Computed values

calcium lanthanum nitride Ca5LaN4 (C2/m), (010) surface plane, 5.4 Å thick film by HSE06 -> calculated band gap 0.00 eV
intermetallic TaAl6, thin (101)-oriented layer, ~8 Å thick ({771} of the parent cubic lattice) by PBEsol -> vacuum work function 4.01 eV
intermetallic La3Co (Pnma) by r2SCAN -> formation energy -0.03 eV per atom
tin telluride SnTe (P6_3/mmc), (10-10) surface plane, 11.2 Å thick film by PBEsol -> DOS near EF (about ±0.2 eV) 0.190 states/eV per atom
intermetallic Ti3In (I4/mmm), (100) surface plane, 8.0 Å thick film by LDA -> vacuum work function 4.19 eV
MgZnO2 (Pmma), B substituting for Zn (site 1 of 2), 1 in 8 by PBEsol -> energy of substitution 2.13 eV
Ti5O2 (C2/c), (001) surface, 5.4 Å film by MACE-MPA-0 (machine-learned potential) -> surface formation energy 1.89 J/m2
intermetallic WCo2Ni (I-4m2) by LDA -> net magnetic moment μ 0.19 μB/atom
strontium phosphide Sr2P (Fd-3m), (001) surface plane, 6.2 Å thick film by optB88-vdW (remark: doubtful: it includes the strain energy of another functional's geometry) -> surface formation energy 0.50 J/m2
Fe2 Ge1 Mn1 N1 (I4/mcm) by MACE-MPA-0 (machine-learned potential) (remark: not the ground state) -> B0 118 GPa
rhombohedral BaTiO3, Mg_Ti defect, sublattice concentration 1/7 by LAK (remark: doubtful: it includes the strain energy of another functional's geometry) -> energy of substitution 5.79 eV
MgLa14Bi (P4/mmm), neutral La vacancy (site 1 of 5), 32-atom cell, from the pure elements by LDA (remark: doubtful: it includes the strain energy of another functional's geometry) -> defect formation energy 1.60 eV
C2 N2 Nb1 Ti3 (R3m), (11-20) surface plane, 4.6 Å thick film by r2SCAN+rVV10 -> DOS near EF (about ±0.2 eV) 0.438 states/eV per atom
intermetallic Au5Zn2 (C2/c), (001) surface plane, 11.0 Å thick film by HSE12 (remark: doubtful: it includes the strain energy of another functional's geometry) -> surface formation energy 0.96 J/m2
fluorite-type PtIn2, Cd_Pt defect, with 25% cadmium by LDA (VWN) -> DOS near EF (about ±0.4 eV) 0.389 states/eV per atom
tungsten oxide WO2 (Fddd) by WC -> calculated band gap 0.00 eV
epsilon-FeSi by r2SCAN -> calculated maximum gap around the Fermi energy 0.341 eV, calculated energy of the lowest unoccupied state relative to the highest occupied state 0.341 eV; vs measured: band gap 0.04 eV (approximate value, correlation-induced gap)
MnCo2Al4 (R-3m) by PBEsol+DMFT -> max. long-lived d moment (PM state) 2.671 Bohr magnetons, maximum short-time (τ = 0) d-shell moment 2.988 Bohr magnetons
intermetallic MnFePt2Ni4 (C2/m), Zn_Fe defect, sublattice concentration 1/4 by r2SCAN -> energy of substitution -0.47 eV
palladium thallium fluoride PdTl2F6 (Fm-3m), Ge_Tl defect, sublattice concentration 1/8 by PBEsol (remark: doubtful: the result may have an error that comes from the set-up or the analysis) -> ⟨dNN⟩ (dopant site, 12-fold coordination) 2.885 Å
hexagonal GeSb4Te7 (P-3m1), Cu substituting for Sb (site 2 of 2), 1 in 12 by r2SCAN+rVV10 -> unit-cell parameter a 4.224 Å, lattice constant c 24.12 Å, ⟨dNN⟩ (dopant site, 6-fold coordination) 3.206 Å, ΔV_atom/V_atom -1.889 %
lanthanum palladium phosphide La2Pd5P2 (P4/mmm), S_P defect, sublattice concentration 1/8 by PBEsol -> DOS near EF (about ±0.4 eV) 0.331 states/eV per atom
plutonium telluride PuTe (Fm-3m), (110) surface plane, 8.7 Å thick film by r2SCAN (remark: doubtful: it includes the strain energy of another functional's geometry) -> surface formation energy 0.48 J/m2
intermetallic IrAl3 (P4_2/mnm), Pt_Ir defect, sublattice concentration 1/8 by PBEsol -> energy of substitution 0.32 eV
Cl4 I2 Nb1 Rb1 (P-1) by r2SCAN -> B0 9 GPa
intermetallic Pd3CuZn (Cmcm) by r2SCAN+SOC -> average volume per atom 13.8 Å3/atom
intermetallic Mg2ZrPt3 (P4/mmm), Hf_Zr defect, sublattice concentration 1/4 by HSE06 -> DOS near EF (about ±0.4 eV) 0.387 states/eV per atom
Cu2GeSe3 (Cmc21) by AK13 -> average electron effective mass 0.11 m0
As3 Ga4 N1 (Pm), Si_N defect, sublattice concentration 1/4 by HSE06 -> calculated energy of the lowest unoccupied state relative to the highest occupied state 0.000 eV
Rb2PdHg2Cl8 (C2/m) by HSE06 -> calculated maximum gap around the Fermi energy 3.516 eV, calculated energy of the lowest unoccupied state relative to the highest occupied state 3.516 eV
CaCu2Al2 (I4/mmm), (100) surface, 6.2 Å film by HISS (remark: doubtful) -> DOS near EF (about ±0.2 eV) 0.397 states/eV per atom
titanium aluminum carbide Ti3AlC2 (P6_3/mmc), Cl_C defect, sublattice concentration 1/16 by LDA (remark: doubtful: it includes the strain energy of another functional's geometry) -> energy of substitution 0.87 eV